AcCd2BiO6 (R3) / HSE (remark: doubtful) / computed widest gap near the Fermi level: 2.317 eV
Ti2AlC MAX phase (P63/mmc), Ru substituting for Ti, 1 in 16 / r²SCAN / lattice constant a: 3.034 Å / lattice constant c: 13.69 Å / mean distance from the doped site to its 3 nearest neighbours: 2.132 Å / change in volume per atom: -1.613 %
Zr6AlO (R-3), neutral O vacancy, 32-atom cell / HSE / density of states within about 0.4 eV of the Fermi level: 0.697 states/eV per atom
(010) YWN$_3$ surface (C2/m), 3.6-Å-thick slab / MS-PBEl (remark: doubtful: it includes the strain energy of another functional's geometry) / surface energy: 0.97 J/m2
BaAgZn$_2$ (R$\bar{3}$m), neutral B interstitial defect ($\mathrm{B_{i}}$), pure-element reservoirs, 32-atom supercell / DFT-LDA (remark: doubtful: it includes the strain energy of another functional's geometry) / defect formation energy: 1.88 eV
GaAlSSe2 (Cc), neutral Al vacancy, 30-atom cell, from the pure elements / GGA-PBEsol / defect formation energy: 4.24 eV
In$_8$PAs$_3$Sb$_4$ (R3m), neutral P interstitial ($\mathrm{P_{i}}$), 48-atom simulation cell / B1WC (remark: doubtful: the k-mesh, or the interpolation on it, may be too coarse) / computed widest gap near the Fermi level: 0.360 eV / computed gap between filled and empty levels: 0.360 eV
RuRh$_2$NiAl$_4$ (Amm2), Li dopant on a Ni site ($\mathrm{Li_{Ni}}$), site fraction 1/4 / HSE / substitution energy: 1.18 eV
Mg$_2$MnIr$_5$B$_2$ (P4/mbm), Cu dopant on an Ir site ($\mathrm{Cu_{Ir}}$) (4-fold site), site fraction 1/20 / HSE (remark: not the ground state; doubtful) / net spin moment of the cell: 15.74 μB
CrI3, Mn substituting for Cr in a sheet, 1 in 8 / r²SCAN / work function: 5.86 eV
CuInS2 (R3m), Cl substituting for S (next to 1 Cu and 3 In), 1 in 14 / r2SCAN+SOC / substitution energy: 1.14 eV
KGaPo$_2$ (I4/mcm), Ge dopant on a Ga site ($\mathrm{Ge_{Ga}}$), site fraction 1/8 / r²SCAN (remark: doubtful) / substitution energy: 1.01 eV
NiCu$_2$Si (I$\bar{4}$m2) / MACE-MPA-0 (machine-learned potential) (remark: without LO-TO splitting) / top optical phonon: 284 cm-1
molybdenum monoboride (MoB) (C2/c), Zr dopant on a Mo site ($\mathrm{Zr_{Mo}}$), site fraction 1/14 / r²SCAN / substitution energy: -0.56 eV
Zr4SnC2Se (P-6m2) / GGA-PBEsol / volume: 16.8 Å³/atom
MoCo$_2$Pt, (100) surface slab, roughly 7 Å in thickness, outermost Co sites occupied by Ir / GGA-PBEsol / density of states within about 0.2 eV of the Fermi level: 1.132 states/eV per atom / spin polarisation near the Fermi level: -16.81 % / largest spin moment on one atom: 1.170 μB
InGa$_2$Te$_3$, neutral Te vacancy ($\mathrm{V_{Te}}$) (site 6 of 6) in a sheet, 36-atom simulation cell / GGA-PBEsol / ionization energy: 5.14 eV
Ga$_3$AlP$_4$ (I2$_1$2$_1$2$_1$), neutral P vacancy ($\mathrm{V_{P}}$) (next to 4 Ga), 32-atom simulation cell / DFT-LDA (remark: doubtful: the moment doesn't fit the electron count, so bands are partly filled on this k-mesh) / computed widest gap near the Fermi level: 0.421 eV / computed gap between filled and empty levels: 0.000 eV
Ca2LaTaO6 (R-3), neutral La-on-Ca antisite, 30-atom cell / r²SCAN / net spin moment of the cell: 1 μB / largest spin moment on one atom: 0.372 μB
copper cadmium tin sulfide (Cu$_2$CdSnS$_4$) (Fmm2) / MACE-MPA-0 (machine-learned potential) / volume: 21.8 Å³/atom
corundum-type Ti2O3 (R-3c), Ge substituting for Ti, 1 in 16 / GGA-PBEsol / substitution energy: 4.76 eV
Au$_6$Cu$_5$ (Immm) / MACE-MPA-0 (machine-learned potential) / lowest optical phonon at the zone centre (negative if imaginary): 50.51 cm⁻¹
tetrataenite (NiFe), Ge dopant on a Ni site ($\mathrm{Ge_{Ni}}$), 25% Ge substitution / HSE12 / density of states within about 0.4 eV of the Fermi level: 0.328 states/eV per atom / spin polarisation near the Fermi level: -38.84 % / net spin moment of the cell: 13.89 μB / largest spin moment on one atom: 3.246 μB
YScGa (P4/nmm), neutral Ga-on-Y antisite, 24-atom cell / r²SCAN / density of states within about 0.4 eV of the Fermi level: 0.914 states/eV per atom